Calculated properties

PBEsol run on ScCuIn (space group P63/mmc), neutral point defect Sc(i), 36-site supercell, all Δμ = 0 relative to the elemental phases finished: defect formation enthalpy ΔH_f = 1.4 eV